Simulation summary

r2SCAN molecular dynamics run on Cl/Si(100)-(2×1) (two Cl per dimer, one on each atom), one impact of a neutral 25 eV Xe atom, normal incidence at 0 K, aimed 0.1 Å off the highest Si, the path missing an Cl 1.9 Å above the top by 0.75 Å and a top-level Si by 0.10 Å, z measured downward from the host's highest atom, negative above it (remark: one trajectory, not a mean) finished: distance from the projectile to its nearest atom (at 1.3 fs) = 4.05 Å, distance from the projectile to its nearest atom (at 11.6 fs) = 3.44 Å, distance from the projectile to its nearest atom (at 22.3 fs) = 2.82 Å, distance from the projectile to its nearest atom (at 33.4 fs) = 2.30 Å, distance from the projectile to its nearest atom (at 43.4 fs) = 2.14 Å, distance from the projectile to its nearest atom (at 46.2 fs) = 2.18 Å
r2SCAN+rVV10 run on a-GeSe2, reaction Se-Se + CH3OH → Se-OCH3 + H-Se of one molecule with one Se-Se bond, at one 2.36 Å bond picked for a low transition state, with the attacked Se bonded to 1 Ge and 1 Se, and the leaving Se to 1 Se and 1 Ge at an angle of 101° to the bond, at the transition state (remark: a learned potential made the glass; a higher saddle may lie on the way) finished: Bader charge of the attacked Se = 0.18 e, Bader charge of the leaving Se = -0.55 e, Bader charge of the molecule's O = -1.04 e, Bader charge of the transferred H = 0.43 e
r2SCAN+rVV10 run on (0001) face of beta-Si3N4 carrying 6.0 OH and 6.0 NH groups per square nanometer, etch step (*N)2Si(OH)2 + H2O(g) + H2O(g) → (*N)Si(OH)3 + *NH + H2O(g) (H2O breaking the Si-N back bond, with a second H2O as the proton's relay; once the site has reacted with 1 H2O; the site also has a dative bond to *NH2), A_cell = 1.50 nm² (remark: the saddle covers only part of the step; the surface is metastable, as it has a lower form; charges from the smooth valence density) finished: Bader charge of the reacting Si atom at the transition state = 3.16 e, Bader charge of the reacting N atom at the transition state = -2.15 e
r2SCAN with semicore states run on a-In–Ga–Zn–O with cation ratio In:Ga:Zn = 1:3:6, O atom (bonded to 1 Ga and 2 Zn at 1.85 to 1.97 Å) (the higher in coupling of 2 such), defect-free, melt-quenched sample 6 (remark: such values missed their lab check; a learned potential made the glass) finished: quadrupole coupling C_Q of ¹⁷O = 4.36 MHz
r2SCAN+rVV10 run on short-circuited Al(111)/wurtzite Al0.86Sc0.14N(0001)/Al(111) capacitor, 8 cation monolayers, alloy ordered with zigzag chains of the minor cation, misfit taken up by straining the fcc Al, atomically abrupt interfaces, no domain walls, numbering starts at the interface with negative polarization charge (remark: not checked against measurements; an electrode reconstructed) finished: density of states at the Fermi level in cation plane 1 = 0.0069 per eV per cation, density of states at the Fermi level in cation plane 2 = 0.00099 per eV per cation, density of states at the Fermi level in cation plane 3 = 0.00012 per eV per cation, density of states at the Fermi level in cation plane 4 = 2.6e-05 per eV per cation, density of states at the Fermi level in cation plane 5 = 7.9e-05 per eV per cation, density of states at the Fermi level in cation plane 6 = 0.00041 per eV per cation
r2SCAN run on PtAl2 (platinum dialuminide) (Fm-3m, No. 225), unsupported Ø 0.82 nm nanowire with [100] axial orientation, made, 18 atoms per unit cell, composition Al12Pt6, T = 300 K, transport along the wire axis (remark: not checked against measurements) finished: ballistic conductance (Fermi level shifted by -0.2 eV) = 3.22 G₀, ballistic conductance (Fermi level shifted by -0.1 eV) = 3.74 G₀, ballistic conductance (Fermi level shifted by +0.1 eV) = 3.50 G₀, ballistic conductance (Fermi level shifted by +0.2 eV) = 2.21 G₀
TASK run on H_i in the interface region of HfO2 on In-terminated InAs(001), 6.2 Å into the InAs from interface 1, the upper cation-terminated (001) face of InAs against HfO2, bonded to 1 As at charge +1, bonded to 1 In at charge -1 (remark: one site in one model; shallow levels aren't counted) finished: stable charge across the gap of InAs = 1 e
r2SCAN run on cubic BN (F-43m) doped with Si on 3.12% of the B sites (2.7×10²¹ cm⁻³), periodic neutral impurities, r2SCAN lattice of the undoped host (remark: not checked against measurements) finished: change from spin-orbit coupling in the Fermi level's depth in the band (undoped host with as many electrons in rigid bands) = 0.000 eV
RPBE//rev-vdW-DF2 run on HBr* → Br* + H* on Br-precovered Mo(321) (7.2 Br atoms/nm²), slab cell with a surface area of 1.11 nm² (remark: not checked against measurements) finished: reaction energy (each species adsorbed separately) = -1.99 eV
r2SCAN+rVV10//rev-vdW-DF2 run on SiH4(ads) → SiH3(ads) + H(ads) on iPr-dad-precovered (0.6 nm⁻²) Co/Si-terminated CoSi(100), 1.56 nm² cell, iPr-dad: 1,4-diisopropyl-1,4-diazabutadiene (remark: the same calculation in rev-vdW-DF2 missed its lab check on clean surfaces' barriers; the saddle has no imaginary mode on a rigid slab; the energy of spin polarization is rev-vdW-DF2's; the saddle is mainly another motion than the bond's breaking; the slab's lower magnetic state isn't used; the clean surface's value is doubtful; the clean surface's cell may differ in width) finished: energy of the transition state less that on the clean surface, both relative to the gas = -0.14 eV
PBEsol on rescaled r2SCAN geometries run on one additional H atom incorporated in an amorphous Ta75Si25 matrix, for 50% equilibrium filling of the most stable site under ideal H2 gas, averaged over the simulated samples (remark: the same calculation in r2SCAN missed its lab check on diffusion barriers; a learned potential made the glass) finished: log10 of the gas pressure in bar (25 °C) = -12.7, log10 of the gas pressure in bar (100 °C) = -8.8, log10 of the gas pressure in bar (400 °C) = -1.7
HSE06 on r2SCAN geometries run on amorphous ternary oxide containing gallium and zinc in a mole ratio of 1 to 2, O atom (neighbours Ga at 1.83 Å (which has 3 O), Ga at 1.91 Å (5 O), Zn at 1.98 Å (4 O); 2.83 Å from the defect) at an O vacancy (charge +1; the missing O was bonded to 3 Ga and 1 Zn; nearest metals Ga at 1.7 Å, Ga at 1.9 Å, Ga at 2.3 Å, Zn at 2.4 Å and Ga at 3.1 Å) (remark: not checked against measurements; a learned potential made the glass; this form is never the stable one in HSE06) finished: isotropic ¹⁷O hyperfine coupling = -45.2 MHz, principal ¹⁷O hyperfine value (smallest in size) = -35.4 MHz, principal ¹⁷O hyperfine value (middle in size) = -35.8 MHz, principal ¹⁷O hyperfine value (largest in size) = -64.4 MHz